First-principles data

optB88-vdW//rev-vdW-DF2 gives CHCCH(ads) → CHC(ads) + CH(ads) on Ru(10-11) (remark: not checked against measurements) a reaction energy with each species adsorbed separately of -0.66 eV.
optB88-vdW//rev-vdW-DF2 predicts that the dissociation of adsorbed CH2N into adsorbed HCN and H on Mo(321) (remark: not checked against measurements) has a reaction energy with each species adsorbed separately of -0.40 eV.